DFT results

Task: estimate the DFT (r2SCAN) result for Be on Ru's site at the coherent twin boundary on (10-11) in Ru (space group P63/mmc) (remark: not checked against measurements).
Answer: E_seg at the tighter in-plane site of the fault, negative for binding -0.732 eV